DFT results

compound & space group & functional & absorption cross section per unit volume of a small sphere in water from 400 to 700 nm [μm²/μm³] & absorption cross section per unit volume of a small sphere in water from 700 to 1350 nm [μm²/μm³] \\
\hline
cubic NbV$_{4}$W & No. 216 & r²SCAN & 9.4 & 2.7 \\
LiPrGe & P-62m & r²SCAN & 14 & 3.2 \\
orthorhombic Ba$_{6}$PdAg$_{5}$ & No. 65 & r²SCAN & 18 & 16 \\
hexagonal TiCuZn & No. 189 & r²SCAN & 17 & 4.0 \\
monoclinic Sr$_{2}$Ir$_{2}$In$_{3}$Sn & No. 8 & r²SCAN & 21 & 6.4 \\
Sr3InAlSi2 & Imm2 & r²SCAN & 12 & 4.7 \\
tetragonal Ca$_{2}$RhAu$_{3}$Ge$_{4}$ & No. 115 & r²SCAN & 25 & 5.1 \\
Sr2MgZn3Sn4 & P-4m2 & r²SCAN & 10 & 6.6 \\